Compound & Case & Theory & Remark & Shortest bond from adsorbate W to surface Ta [Å] & Shortest bond from adsorbate Cl to surface Ta [Å] & Shortest bond from adsorbate W to surface N [Å] & Shortest bond from adsorbate O to surface Ta [Å] & Largest change in W-O bond length on adsorption [Å] & Largest change in W-Cl bond length on adsorption [Å] \\
\hline
WOCl$_4$/cubic TaN(100) adsorption system (bare surface, distorted) & molecular adsorption, coverage 0.65 nm⁻² & r²SCAN+rVV10 & partly dissociated, with a bond stretched by over 18%; distant slab atoms move, so it may depend on the cell's size; the thin slab distorts; the surface is metastable, as it has a lower form & 2.73 & 2.42 & 2.18 & 1.83 & 0.388 & 0.217 \\